Simulation summary

- tetragonal Hf2TaSi2 (211) surface in P4/mbm, no. 127: PBEsol surface energy γ 2.43 J/m²
- ScRh5Al7 in Imm2, (121) surface: PBEsol surface energy γ 1.72 J/m²
- tetragonal Bi2CdO4 (001) surface in I4/mmm, no. 139: r2SCAN surface energy γ 0.08 J/m²
- monoclinic TbLu3Fe4Si8 (100) surface in Pm, no. 6, no spin: r2SCAN surface energy γ 1.66 J/m²
- orthorhombic LaLuSe3 (011) surface in Pnma, no. 62: r2SCAN+rVV10 surface energy γ 0.77 J/m²
- hexagonal Ba3SbBO3 (11-24) surface in P6_3/mmc, no. 194: r2SCAN surface energy γ 0.67 J/m²
- cubic Nb3Ni6Al2 (321) surface in Im-3m, no. 229, no spin: r2SCAN surface energy γ 2.48 J/m²
- triclinic ScTi5N4 (22-1) surface in P-1, no. 2: PBEsol surface energy γ 1.80 J/m²
- GeS2 in Ibam, (310) surface: r2SCAN+rVV10 surface energy γ 0.13 J/m²
- Re3Al2B in P4132, (110) surface: r2SCAN surface energy γ 1.87 J/m²
- Li2Ta5Os3Ir3Al2Sn3 in C2, (100) surface: r2SCAN surface energy γ 2.22 J/m²
- rhombohedral Y3AlThGe3O14 (10-11) surface in R-3m, no. 166: r2SCAN (remark: may be polar) surface energy γ 1.30 J/m²
- La2FeO4 in I4/mmm, (103) surface: r2SCAN surface energy γ 0.84 J/m²
- trigonal La4O5Te (01-13) surface in P-3m1, no. 164: r2SCAN surface energy γ 0.71 J/m²
- Mg23SnN16 in P1, (011) surface: r2SCAN surface energy γ 1.25 J/m²
- monoclinic Ir2Sb2TeS (110) surface in P2_1, no. 4: r2SCAN+rVV10 surface energy γ 0.90 J/m²